DFT results

r2SCAN+rVV10 predicts that PaZrI6 (space group #162) has an energy above hull (E_hull) of 0.0 meV per atom, an atomization energy per atom of 3.81 eV per atom, a density ρ of 5.46 g/cc and an energy of formation including the spin-orbit interaction of -1.096 eV per atom.